DFT results

r2SCAN predicts that an interstitial Na atom in zirconium nitride Zr4N3 (C2/m) has an insertion voltage for a single Na atom of -6.31 V, a relaxation volume Ω_rel of an interstitial sodium atom of 13.7 Å3 and a change in total magnetic moment of the cell on adding one Na atom of 0.00 μ_B.

r2SCAN gives an interstitial Na atom in inverse spinel MgGa2O4 (Imma) (remark: may include the filling of a band) an insertion voltage for a single Na atom of -3.11 V.